Simulation summary

YZnON in P3m1 was studied in DFT (r2SCAN), where its high-frequency dielectric constant ε_∞ (r2SCAN) equals 5.43.

Within DFT (r2SCAN), Cs2P2Si in Ibam, No. 72 is found to have a high-frequency dielectric constant ε_∞ (r2SCAN) of 5.21.

Within DFT (r2SCAN), AlO3Rh in R-3, No. 148 is found to have a high-frequency dielectric constant ε_∞ (r2SCAN) of 5.85.

lanthanum diarsenide in Cc, No. 9 was studied in DFT (r2SCAN), where its high-frequency dielectric constant ε_∞ (r2SCAN) equals 16.87.

Within DFT (r2SCAN), tetragonal barium peroxide is found to have a high-frequency dielectric constant ε_∞ (r2SCAN) of 3.38.

Within DFT (r2SCAN), CaMg2Sb2 in P-3m1, No. 164 is found to have a high-frequency dielectric constant ε_∞ (r2SCAN) of 8.90.

Within DFT (r2SCAN), BeO6V2 in I-42d, No. 122 is found to have a high-frequency dielectric constant ε_∞ (r2SCAN) of 3.24.

Au3KS2 in P-3m1, No. 164 was studied in DFT (r2SCAN), where its high-frequency dielectric constant ε_∞ (r2SCAN) equals 6.39.